DFT results

[RPBE] single Mo adatom at a close-packed step on Mo(110) with 50% Ru in the edge row, at every other site (remark: the same calculation in r2SCAN+rVV10 missed its lab check on barriers; the added element's arrangement is assumed): hop barrier on the terrace at the top of the step = 0.703 eV, diffusion barrier for hopping along the lower step edge = 0.656 eV, hopping barrier for interlayer transport down the step, measured from the upper-edge site = 1.060 eV, Ehrlich-Schwoebel (ES) barrier, hopping mechanism, as descent saddle minus terrace saddle = 0.819 eV, push-out barrier for step descent, from the upper edge = 0.533 eV, Ehrlich-Schwoebel (ES) barrier, exchange mechanism, as descent saddle minus terrace saddle = 0.293 eV
[r²SCAN+rVV10] a single Cu adatom at a close-packed step, with Bi in every second site of its edge, of Cu(100) (remark: this method missed its lab check on barriers; the adatom is metastable, as it's lower once it enters or rearranges the surface; it may sink or react before it hops; the added element's arrangement is assumed): hop barrier on the terrace at the top of the step = 0.620 eV, diffusion barrier for hopping along the lower step edge = 0.484 eV, hopping barrier for interlayer transport down the step, measured from the upper-edge site = 0.910 eV, Ehrlich-Schwoebel (ES) barrier, hopping mechanism, as descent saddle minus terrace saddle = 0.585 eV, push-out barrier for step descent, from the upper edge = 0.003 eV, Ehrlich-Schwoebel (ES) barrier, exchange mechanism, as descent saddle minus terrace saddle = -0.322 eV
[r²SCAN+rVV10] Ir/Ir(111), single adatom at an A-type step (remark: this method missed its lab check on barriers): hop barrier on the terrace at the top of the step = 0.364 eV, diffusion barrier for hopping along the lower step edge = 1.234 eV, hopping barrier for interlayer transport down the step, measured from the upper-edge site = 0.459 eV, Ehrlich-Schwoebel (ES) barrier, hopping mechanism, as descent saddle minus terrace saddle = -0.241 eV, push-out barrier for step descent, from the upper edge = 0.369 eV, Ehrlich-Schwoebel (ES) barrier, exchange mechanism, as descent saddle minus terrace saddle = -0.332 eV
[PBEsol] single Rh adatom at an Mg-substituted A-type step of Rh(111), with every second edge atom replaced by Mg (remark: the same calculation in r2SCAN+rVV10 missed its lab check on barriers; the adatom is metastable, as it's lower once it enters or rearranges the surface; the added element's arrangement is assumed): hop barrier on the terrace at the top of the step = 0.188 eV, diffusion barrier for hopping along the lower step edge = 0.884 eV, hopping barrier for interlayer transport down the step, measured from the upper-edge site = 1.344 eV, Ehrlich-Schwoebel (ES) barrier, hopping mechanism, as descent saddle minus terrace saddle = 1.000 eV, push-out barrier for step descent, from the upper edge = 0.230 eV, Ehrlich-Schwoebel (ES) barrier, exchange mechanism, as descent saddle minus terrace saddle = -0.115 eV
[r²SCAN+rVV10] single rhodium adatom at the B-type step edge, with its triangular microfacet, on ruthenium (0001) (remark: this method missed its lab check on barriers; the program warned about an electronic state; the slab's magnetism may be an artefact): hop barrier on the terrace at the top of the step = 0.482 eV, hopping barrier for interlayer transport down the step, measured from the upper-edge site = 0.490 eV, Ehrlich-Schwoebel (ES) barrier, hopping mechanism, as descent saddle minus terrace saddle = 0.207 eV, push-out barrier for step descent, from the upper edge = 0.648 eV, Ehrlich-Schwoebel (ES) barrier, exchange mechanism, as descent saddle minus terrace saddle = 0.364 eV